Q: What does rev-vdW-DF2 give for the reaction Al(Me-amd)Cl* → AlCl* + Me-amd* on Al-terminated RuAl(100) (Me-amd: N,N'-dimethylacetamidinate)?
A: The length of the breaking Al-N bond in the transition state is 2.79 Å, the magnitude of the imaginary vibrational wavenumber at the saddle point, slab kept rigid is 77 1/cm, the net Bader charge of the adsorbate at the transition state is -1.34 e and the ΔZPE‡ (forward) is 0.01 eV.